Calculated properties

[HSE06+D3] TeAsI in No. 8, Pm site ordering, fraction of unlike pairs = 50%: volume per atom = 31.7 A^3/atom